## Hf3CN2 (C2/m), phosphorus substitutional on carbon, sublattice concentration 1/5
r2SCAN results
remark: doubtful
ΔE_sub: 2.06 eV

## D03 Fe3Ga (Fm-3m)
LDA results
DOS within ~0.2 eV of EF: 0.900 states/eV per atom
Fermi-surface average of vF: 2.303 10⁵ m/s
spin polarization ratio near the Fermi energy: -29.19 %
maximum atom-resolved spin moment: 2.313 μ_B
experimental value: ordered moment = 1.5 μB (for Fe, 298 K, site A)